gaseous Cu(allyl)2⁺, singlet, cation of: bis(allyl)copper
functional: ωB97X-D3(BJ)
smallest copper–carbon internuclear separation (central atom to ligand): 2.026 Å
largest Cu–C separation between centre and ligand: 2.043 Å
allyl-Cu-allyl angle: 180 degrees